According to HISS + transition-state theory with r2SCAN prefactors, interstitial H in amorphous In-Hf-Zn oxide (In:Hf:Zn = 3:1:2) (145-atom sample no. 6) (remark: a learned potential made the glass; the activation energy is too high, to judge by measurements on In-Ga-Zn oxides; corrected for the glass's own relaxation) has a log10 of the defect's diffusivity in cm²/s (at 100 °C, Fermi level at the conduction band minimum, with trapping at charge -1) of -26.9, a log10 of the defect's diffusivity in cm²/s (at 200 °C, Fermi level at the conduction band minimum, with trapping at charge -1) of -21.4, a log10 of the defect's diffusivity in cm²/s (at 300 °C, Fermi level at the conduction band minimum, with trapping at charge -1) of -17.8 and a log10 of the defect's diffusivity in cm²/s (at 400 °C, Fermi level at the conduction band minimum, with trapping at charge -1) of -15.3.

At the HSE06 + transition-state theory with r2SCAN prefactors level, interstitial hydrogen in amorphous indium gallium oxide (In:Ga = 2:1) (averaged over samples) (remark: a learned potential made the glass; the activation energy is too high, to judge by measurements) shows a log10 of the defect's diffusivity in cm²/s (charge +1, at 100 °C) of -18.5.

At the HSE06 (relaxed in HSE06) + transition-state theory with r2SCAN prefactors level, low-density a-InGaZnO₄ (4.75 g/cm³) with interstitial H (168-atom model no. 3) (remark: a learned potential made the glass; the activation energy is too high, to judge by measurements) shows a log10 of the defect's diffusivity in cm²/s (at 100 °C, Fermi level at the conduction band minimum, with trapping at charge -1) of -22.4, a log10 of the defect's diffusivity in cm²/s (at 200 °C, Fermi level at the conduction band minimum, with trapping at charge -1) of -18.0, a log10 of the defect's diffusivity in cm²/s (at 300 °C, Fermi level at the conduction band minimum, with trapping at charge -1) of -15.2 and a log10 of the defect's diffusivity in cm²/s (at 400 °C, Fermi level at the conduction band minimum, with trapping at charge -1) of -13.2.

According to r2SCAN + transition-state theory, interstitial hydrogen in amorphous indium tungsten oxide (In:W = 14:1) (156-atom model no. 6) (remark: a learned potential made the glass; the activation energy is too high, to judge by measurements on In-Ga-Zn oxides) has a log10 of the defect's diffusivity in cm²/s (charge +1, at 100 °C) of -21.0, a log10 of the defect's diffusivity in cm²/s (charge +1, at 200 °C) of -17.0, a log10 of the defect's diffusivity in cm²/s (charge +1, at 300 °C) of -14.4 and a log10 of the defect's diffusivity in cm²/s (charge +1, at 400 °C) of -12.5.